DFT results

Task: estimate the vdW-DF-cx result for KTlSn2Br6 in R3 (remark: doubtful: it relaxed to a cell whose proportions differ from the given one's by over 8%).
Answer: speed of sound (longitudinal, polycrystalline) 2.196 km s⁻¹, polycrystalline shear wave velocity 0.786 km s⁻¹ and θD from elastic constants 80.30 K

Q: What does r2SCAN+D3(BJ)-ATM give for Sc4Rh4TeS3 in P-43m?
A: The alloy formation enthalpy from the F-43m parent compounds ScRhTe and ScRhS is 40.68 meV/atom.

Q: What does DFT-HSE06 give for NbP2 in C2/m (+2.4% strain applied along the [010] axis)?
A: The strain energy is 7.642 meV/atom and the longitudinal stress in uniaxial tension (+) or compression (−) is 5.922 GPa.

Q: What does SevenNet-0+D3(BJ) (machine-learned potential) give for Bi2Sb2S2TeSe3 in Cm?
A: The heat of formation is -0.36 eV atom⁻¹.